Computed values

At the PBEsol on HSE06 geometries level, the (Mg_{Zr}–Ta_{Zr}) defect complex in m-ZrO2 (charge 0, spin 1/2, about C1 symmetry, nucleus: Mg with 6 O at 2.08 to 2.24 Å, part of the defect, 2.18 Å from the atom with the most spin) (remark: this charge is never the stable one) shows a net spin on the atom (in its Voronoi cell) of -0.003 electrons.
According to PBEsol on HSE06 geometries, Ta_{Ge} in Ge (at the measured lattice, charge -1, spin 1, about Td symmetry, nucleus: Ge with 3 Ge at 2.44 Å and 1 Ta at 2.52 Å, 2.52 Å from the atom with the most spin, mean of 4 alike) has a net spin on the atom (in its Voronoi cell) of 0.060 electrons.
At the DD-PBE0 on HSE06 geometries level, the (S_{Si}–S_{Si}) defect complex in Si (charge +1, spin 1/2, about D3d symmetry, nucleus: Si with 4 Si at 2.35 to 2.36 Å, 4.51 Å from the atom with the most spin, mean of 6 alike) (remark: probably depends on the cell's size; sensitive to the k-mesh) shows a net spin on the atom (in its Voronoi cell) of 0.002 electrons.
According to r²SCAN on HSE06 geometries, the (Ga_{Si}–H_{i}) defect complex in 4H-SiC (4H polytype, charge -1, spin 1/2, on the quasi-cubic site of Si, about Cs symmetry, nucleus: C with 4 Si at 1.88 to 1.91 Å, 2.3 Å from the atom with the most spin) (remark: this charge is never the stable one) has a net spin on the atom (in its Voronoi cell) of 0.039 electrons.
At the DD-PBE0 on HSE06 geometries level, Co_{Sn} in rutile SnO2 in P42/mnm (charge -1, spin 2, about D2h symmetry, nucleus: Co with 6 O at 2.01 to 2.04 Å, part of the defect and with the most spin) shows a net spin on the atom (in its Voronoi cell) of 3.244 electrons.
At the PBEsol on HSE06 geometries level, Ti on Hf's site in HfO2 in Pca21 (charge +1, spin 1/2, about C1 symmetry, nucleus: Hf with 7 O at 2.09 to 2.23 Å, 2.13 Å from the atom with the most spin) (remark: a lower, rearranged state exists; the electron may be partly the host's own) shows a net spin on the atom (in its Voronoi cell) of -0.006 electrons.
According to PBEsol on HSE06 geometries, the (Si_{Hf}–Y_{Hf}) defect complex in HfSiO4 in I41/amd (charge 0, spin 1/2, about Cs symmetry, nucleus: Hf with 8 O at 2.11 to 2.29 Å, 4.64 Å from the atom with the most spin) (remark: a lower, rearranged state exists) has a net spin on the atom (in its Voronoi cell) of -0.001 electrons.
According to hybrid DFT (HSE06), Hg on Si's site in zinc-blende SiGe in F-43m (an ordered alloy, charge 0, spin 1, about C3v symmetry, nucleus: Hg with 4 Ge at 2.49 to 2.59 Å, part of the defect, 2.59 Å from the atom with the most spin) (remark: the ground state is unsure) has a net spin on the atom (in its Voronoi cell) of 0.236 electrons, a net s spin on the atom (in its PAW sphere) of -0.009 electrons, a net p spin on the atom (in its PAW sphere) of 0.123 electrons and a net d spin on the atom (in its PAW sphere) of 0.029 electrons.
According to hybrid DFT (HSE06), Ru on Ti's site in tetragonal SrTiO3 in I4/mcm (charge +1, spin 3/2, about C1 symmetry, nucleus: Ru with 6 O at 1.90 to 1.96 Å, part of the defect and with the most spin) (remark: some of the distortion may be the host's own) has a net spin on the atom (in its Voronoi cell) of 2.022 electrons, a net s spin on the atom (in its PAW sphere) of 0.008 electrons, a net p spin on the atom (in its PAW sphere) of 0.005 electrons and a net d spin on the atom (in its PAW sphere) of 2.004 electrons.
At the hybrid DFT (HSE06) level, the (Se_{P}–V_{In}) defect complex in InP (charge -1, spin 1/2, about Cs symmetry, nucleus: Se with 3 In at 2.64 to 2.66 Å, part of the defect, 4.17 Å from the atom with the most spin) shows a net spin on the atom (in its Voronoi cell) of 0.004 electrons and a net p spin on the atom (in its PAW sphere) of 0.002 electrons.
According to r²SCAN on HSE06 geometries, Si on Hf's site next to W on Hf's site in HfZrO4 in Pc (polar orthorhombic phase, Hf and Zr in alternate (001) planes, charge -1, spin 3/2, about C1 symmetry, nucleus: Hf with 7 O at 2.04 to 2.31 Å, 3.44 Å from the atom with the most spin) has a net spin on the atom (in its Voronoi cell) of 0.008 electrons.
According to DD-PBE0 on HSE06 geometries, Bi_{La} in A-type La2O3 (charge +1, spin 1/2, about C3v symmetry, nucleus: La with 7 O at 2.37 to 2.77 Å, 4.67 Å from the atom with the most spin, mean of 3 alike) (remark: this charge is never the stable one) has a net spin on the atom (in its Voronoi cell) of 0.000 electrons.
At the DD-PBE0 on HSE06 geometries level, Be on Al's site next to Sc on Al's site in wurtzite AlN in P63mc (charge 0, spin 1/2, about C1 symmetry, nucleus: Sc with 4 N at 2.04 to 2.08 Å, part of the defect, 3.78 Å from the atom with the most spin) shows a net spin on the atom (in its Voronoi cell) of -0.001 electrons.
According to PBEsol on HSE06 geometries, the (Mg_{Ga}–Zn_{Ga}) defect complex in GaP (charge -1, spin 1/2, about Cs symmetry, nucleus: P with 3 Ga at 2.33 to 2.35 Å and 1 Mg at 2.48 Å, 4.05 Å from the atom with the most spin) (remark: probably depends on the cell's size) has a net spin on the atom (in its Voronoi cell) of 0.044 electrons.
At the hybrid DFT (HSE06) level, Mo_{i} in α-Al2O3 (charge +1, spin 1/2, about Ci symmetry, nucleus: Al with 6 O at 1.84 to 1.98 Å, 3.69 Å from the atom with the most spin, mean of 2 alike) shows a net spin on the atom (in its Voronoi cell) of 0.001 electrons.
At the r²SCAN on HSE06 geometries level, Nb_{Si} in β-Si3N4 (charge 0, spin 1/2, about Cs symmetry, nucleus: Si with 4 N at 1.73 to 1.75 Å, 4.58 Å from the atom with the most spin) shows a net spin on the atom (in its Voronoi cell) of 0.004 electrons.
At the hybrid DFT (HSE06) level, the (F_{O}–F_{O}) defect complex in Si2N2O in Cmc21 (charge -1, spin 1/2, about Cs symmetry, nucleus: Si with 1 O at 1.64 Å and 3 N at 1.72 to 1.73 Å, 3.03 Å from the atom with the most spin, mean of 2 alike) (remark: this charge is never the stable one) shows a net spin on the atom (in its Voronoi cell) of 0.010 electrons, a net s spin on the atom (in its PAW sphere) of 0.003 electrons, a net p spin on the atom (in its PAW sphere) of 0.004 electrons and a net d spin on the atom (in its PAW sphere) of 0.001 electrons.